DFT results

Q: What does DFT (r2SCAN) give for S on N's site next to S on N's site in wurtzite AlN (P63mc) (charge 0)?
A: The Bader charge of N (one atom 4.5 Å from the defect's centre) is -2.38 e, the Bader charge of N (one atom 5.1 Å from the defect's centre) is -2.42 e and the Bader charge of Al (one atom 6.0 Å from the defect's centre) is 2.40 e.